Calculated properties

| compound | case | theory | remark | soft TO mode frequency for E ∥ a [cm-1] | soft phonon frequency for polarization along b [cm-1] | soft-mode frequency along the c axis [cm-1] | fractional soft-mode contribution to ε_ion along a | proportion of the ionic dielectric response along b arising from the soft phonon | fraction of the c-axis ionic permittivity due to the soft mode |
|---|---|---|---|---|---|---|---|---|---|
| rock-salt MgO with 4 Be for Mg in 16 formula units | one quasi-random cell, (001) film clamped to the lattice of TiN, space group P1, pseudocubic axes a ≤ b | r2SCAN+rVV10 | this method missed its lab check; r2SCAN+rVV10 missed a lab check of how strain shifts anatase's soft mode | 386 | 264 | 442 | 0.14 | 0.07 | 0.10 |
| TiO₂:Ta (rutile, 4 Ta_Ti and 1 V_Ti in 12 formula units) | lowest arrangement found, stress-free, space group Pmmm, the ideal rutile cell's axes a ≤ b | DFT (LDA) | the same calculation in r2SCAN+rVV10 missed its lab check; the rutile cell can't hold a distortion that may lower it; functionals disagree on whether it's polar; undoped rutile TiO2 comes out much too soft | 30 | 30 | 57 | 0.57 | 0.57 | 0.80 |
| Zr-substituted perovskite SrTiO₃ (4 Zr on Ti sites per 8 formula units) | a single unstressed quasirandom cell of Cc symmetry, pseudocubic lattice parameters a ≤ b ≤ c | DFT (PBEsol) | the same calculation in r2SCAN+rVV10 missed its lab check; the cell is polar, so this may be a frozen ferroelectric's response; omits the quantum motion that keeps real SrTiO3 non-polar | 68 | 68 | 68 | 0.23 | 0.24 | 0.24 |
| TiO₂ (structure type: anatase) | (001) film at +3% biaxial strain, space group P41212, the ideal anatase cell's axes a ≤ b | r2SCAN+rVV10 | this method missed its lab check; r2SCAN+rVV10 missed a lab check of how strain shifts anatase's soft mode | 192 | 192 | 112 | 0.90 | 0.90 | 0.45 |
| superlattice built from repeated rutile TiO₂/HfO₂ (110) bilayers | 1/1 cation monolayers per period, unstressed, Pm symmetry, axes as in the undistorted rutile cell, a ≤ b | DFT (PBEsol) | the same calculation in r2SCAN+rVV10 missed its lab check; the cell is polar, so this may be a frozen ferroelectric's response; undoped rutile TiO2 comes out much too soft | 181 | 181 | 61 | 0.49 | 0.49 | 0.54 |
| perovskite CaTiO3 with 1 Ga for Ti and 1 F for O in 8 formula units | lowest arrangement found, stress-free, space group P1, pseudocubic axes a ≤ b ≤ c | DFT (LDA) | the same calculation in r2SCAN+rVV10 missed its lab check; functionals disagree on how polar it is; the cell is polar, so this may be a frozen ferroelectric's response | 152 | 113 | 82 | 0.18 | 0.47 | 0.54 |
| Si-substituted perovskite BaTiO₃ (1 Si on Ti sites per 8 formula units) | stress-free, space group Cm, pseudocubic axes a ≤ b ≤ c | DFT (PBEsol) | the same calculation in r2SCAN+rVV10 missed its lab check; functionals give different space groups; the cell is polar, so this may be a frozen ferroelectric's response | 119 | 119 | 170 | 0.34 | 0.34 | 0.27 |
| tin-alloyed rutile TiO₂ containing 3 Sn in place of Ti per 8 formula units | one quasi-random arrangement, cell and ions relaxed, Imm2, parent rutile cell axes chosen with a ≤ b | r2SCAN+rVV10 | this method missed its lab check; functionals give different space groups; the cell is polar, so this may be a frozen ferroelectric's response; undoped rutile TiO2 comes out much too soft | 101 | 101 | 293 | 0.11 | 0.11 | 0.54 |
| rutile TiO₂ with 2 Ca_Ti and 2 V_O per 8-f.u. cell | lowest arrangement found, stress-free, space group Amm2, the ideal rutile cell's axes a ≤ b | DFT (PBEsol) | the same calculation in r2SCAN+rVV10 missed its lab check; the rutile cell is probably only metastable; the rutile cell is partly reconstructed; its symmetry isn't settled; undoped rutile TiO2 comes out much too soft | 254 | 254 | 133 | 0.24 | 0.24 | 0.40 |
| BaTiO₃ in its perovskite form | (001) film, +2% biaxial epitaxial strain, Amm2, apc ≤ bpc | DFT (PBEsol) | the same calculation in r2SCAN+rVV10 missed its lab check; the cell is polar, so this may be a frozen ferroelectric's response; r2SCAN+rVV10 missed a lab check of how strain shifts anatase's soft mode | 151 | 151 | 136 | 0.23 | 0.24 | 0.99 |
| anatase-phase TiO₂ with 1 Ga substituted for Ti and 1 Li inserted interstitially in a cell of 16 formula units | most favorable arrangement found, C2 symmetry, no external stress, a ≤ b in the ideal anatase frame | DFT (PBEsol) | the same calculation in r2SCAN+rVV10 missed its lab check | 231 | 231 | 316 | 0.18 | 0.18 | 0.24 |
| CaTiO₃ (perovskite, 8 f.u.) with Mg-for-Ti substitution (×1) and O vacancy (×1) | lowest-energy configuration found, zero stress, space group P1, pseudocubic axes with a ≤ b ≤ c | DFT (LDA) | the same calculation in r2SCAN+rVV10 missed its lab check; the cell is polar, so this may be a frozen ferroelectric's response | 112 | 91 | 55 | 0.18 | 0.14 | 0.29 |
| anatase-phase TiO₂ with 1 Mg substituted for Ti and 1 O atom removed in a cell of 8 formula units | configuration: lowest energy found, stress: zero, space group: Cm, axes: ideal anatase with a ≤ b | r2SCAN+rVV10 | this method missed its lab check; the anatase cell is probably only metastable; the cell is polar, so this may be a frozen ferroelectric's response | 185 | 52 | 352 | 0.15 | 0.27 | 0.29 |
| anatase-phase TiO₂ with 2 Al substituted for Ti and 1 O atom removed in a cell of 16 formula units | lowest-energy configuration found, relaxed to zero stress, space group P2/m, parent anatase axes with a ≤ b | r2SCAN+rVV10 | this method missed its lab check; its symmetry isn't settled | 271 | 247 | 6 | 0.37 | 0.39 | 0.14 |
| SrTiO₃ in its perovskite form | film orientation: (001), in-plane lattice: clamped to SrVO₃, space group: I4cm, axes: pseudocubic with a ≤ b | DFT (PBEsol) | the same calculation in r2SCAN+rVV10 missed its lab check; the cell is polar, so this may be a frozen ferroelectric's response; r2SCAN+rVV10 missed a lab check of how strain shifts anatase's soft mode; omits the quantum motion that keeps real SrTiO3 non-polar | 92 | 92 | 143 | 0.12 | 0.12 | 0.34 |
| Ce-alloyed anatase TiO₂ with 1 Ce on the Ti sublattice per 16 formula units | stress-free, space group C2, the ideal anatase cell's axes a ≤ b | DFT (PBEsol) | the same calculation in r2SCAN+rVV10 missed its lab check; the cell is polar, so this may be a frozen ferroelectric's response | 220 | 220 | 266 | 0.23 | 0.23 | 0.18 |
| Ga-doped rutile TiO₂ with 2 Ga replacing Ti and 1 O vacancy per 8 formula units | (110) film with in-plane lattice fixed to RuO₂, most favorable arrangement found, P1 symmetry, a ≤ b in the ideal rutile frame | DFT (LDA) | the same calculation in r2SCAN+rVV10 missed its lab check; for one orientation of the dopants; the cell is polar, so this may be a frozen ferroelectric's response; r2SCAN+rVV10 missed a lab check of how strain shifts anatase's soft mode; undoped rutile TiO2 comes out much too soft | 76 | 85 | 121 | 0.17 | 0.36 | 0.29 |
| anatase-phase TiO₂ with 2 B substituted for Ti and 1 O atom removed in a cell of 12 formula units | most favorable arrangement found, P1 symmetry, no external stress, a ≤ b in the ideal anatase frame | DFT (PBEsol) | the same calculation in r2SCAN+rVV10 missed its lab check; the cell is polar, so this may be a frozen ferroelectric's response | 271 | 253 | 309 | 0.08 | 0.10 | 0.08 |
| a (001) superlattice of anatase TiO2 and GeO2 | 2 and 2 cation planes in turn, stress-free, space group P21/m, the ideal anatase cell's axes a ≤ b | r2SCAN+rVV10 | this method missed its lab check | 288 | 310 | 460 | 0.41 | 0.52 | 0.98 |
| SrSnO₃ in its perovskite form | Pnma phase, (001) film biaxially strained by +1%, pseudocubic setting with a ≤ b | r2SCAN+rVV10 | this method missed its lab check; r2SCAN+rVV10 missed a lab check of how strain shifts anatase's soft mode | 145 | 145 | 144 | 0.19 | 0.19 | 0.35 |
| SrTiO₃ in its perovskite form | (001) film at 0% biaxial strain, space group Cc, pseudocubic axes a ≤ b | r2SCAN+rVV10 | this method missed its lab check; functionals disagree on how polar it is; the cell is polar, so this may be a frozen ferroelectric's response; its symmetry isn't settled; r2SCAN+rVV10 missed a lab check of how strain shifts anatase's soft mode; omits the quantum motion that keeps real SrTiO3 non-polar | 22 | 22 | 19 | 0.11 | 0.15 | 0.45 |
| SrHfO₃ in its perovskite form | Pnma phase, (110) film biaxially strained by -2%, pseudocubic setting with a ≤ b | DFT (PBEsol) | the same calculation in r2SCAN+rVV10 missed its lab check; r2SCAN+rVV10 missed a lab check of how strain shifts anatase's soft mode | 173 | 173 | 138 | 0.17 | 0.17 | 0.18 |
| LaAlO₃ in its perovskite form | (111) layer biaxially strained by +2%, R3̄c space group, pseudocubic axes a, b, c sorted from shortest to longest | DFT (LDA) | the same calculation in r2SCAN+rVV10 missed its lab check; r2SCAN+rVV10 missed a lab check of how strain shifts anatase's soft mode | 172 | 172 | 172 | 0.28 | 0.28 | 0.29 |
| SrTiO₃ (perovskite, 4 f.u. cell, 1 La in place of Sr, 1 Al in place of Ti) | lowest arrangement found, (110) film at -2% biaxial strain, space group Pm, pseudocubic axes a ≤ b | DFT (PBEsol) | the same calculation in r2SCAN+rVV10 missed its lab check; for one orientation of the dopants; the cell is polar, so this may be a frozen ferroelectric's response; its symmetry isn't settled; r2SCAN+rVV10 missed a lab check of how strain shifts anatase's soft mode; omits the quantum motion that keeps real SrTiO3 non-polar | 21 | 21 | 169 | 0.10 | 0.10 | 0.33 |
| rutile TiO2 with 2 Sc for Ti and 1 O vacancy in 8 formula units | lowest arrangement found, (101) film clamped to the lattice of IrO2, space group P1, the ideal rutile cell's axes | r2SCAN+rVV10 | this method missed its lab check; r2SCAN+rVV10 missed a lab check of how strain shifts anatase's soft mode; undoped rutile TiO2 comes out much too soft | 224 | 224 | 270 | 0.19 | 0.20 | 0.16 |
| perovskite-phase SrTiO₃ with Sr and O vacancies (1 and 1, respectively, per 4 formula units) | lowest-energy configuration found, zero stress, space group P1, pseudocubic axes with a ≤ b ≤ c | DFT (PBEsol) | the same calculation in r2SCAN+rVV10 missed its lab check; functionals disagree on whether it's polar; the cell is polar, so this may be a frozen ferroelectric's response; omits the quantum motion that keeps real SrTiO3 non-polar | 231 | 347 | 107 | 0.30 | 0.27 | 0.20 |
| rutile TiO2 with 1 Ge for Ti in 8 formula units | (001) film at 0% biaxial strain, space group C2/m, the ideal rutile cell's axes a ≤ b | DFT (LDA) | the same calculation in r2SCAN+rVV10 missed its lab check; r2SCAN+rVV10 missed a lab check of how strain shifts anatase's soft mode; undoped rutile TiO2 comes out much too soft | 82 | 82 | 110 | 0.18 | 0.18 | 0.40 |
| TiO₂ in the rutile structure with Ga on 1 of the Ti sites and H on 1 of the interstitial sites in 8 formula units | most stable configuration found, cell and ions fully relaxed, P1 symmetry, ideal rutile axes (a ≤ b) | r2SCAN+rVV10 | this method missed its lab check; the cell is polar, so this may be a frozen ferroelectric's response; undoped rutile TiO2 comes out much too soft | 49 | 49 | 101 | 0.34 | 0.34 | 0.57 |
| rutile TiO₂ supercell (8 formula units) with 1 In substituting for Ti and 1 F for O | lowest in energy of the arrangements tried, relaxed to σij = 0, Cm space group, indexed on the ideal rutile cell with a ≤ b | DFT (LDA) | the same calculation in r2SCAN+rVV10 missed its lab check; undoped rutile TiO2 comes out much too soft | 54 | 54 | 201 | 0.36 | 0.36 | 0.14 |
| BaSnO₃ in its perovskite form | (001) film at +2% biaxial strain, space group Fmmm, pseudocubic axes a ≤ b | DFT (LDA) | the same calculation in r2SCAN+rVV10 missed its lab check; its symmetry isn't settled; r2SCAN+rVV10 missed a lab check of how strain shifts anatase's soft mode | 127 | 123 | 123 | 0.36 | 0.38 | 0.42 |
| MgO/BeO superlattice (rock salt, (001) orientation) | 2 and 1 cation planes in turn, stress-free, space group Cc, pseudocubic axes a ≤ b | r2SCAN+rVV10 | this method missed its lab check; the rock-salt cell is probably only metastable; functionals give different forms of the rock-salt cell; functionals give different space groups | 440 | 317 | 383 | 0.49 | 0.19 | 0.21 |
| Ruddlesden-Popper Ca2HfO4 | (001) film at +2% biaxial strain, space group Pbca, the ideal Ruddlesden-Popper cell's axes a ≤ b | r2SCAN+rVV10 | this method missed its lab check; r2SCAN+rVV10 missed a lab check of how strain shifts anatase's soft mode | 207 | 207 | 182 | 0.12 | 0.12 | 0.19 |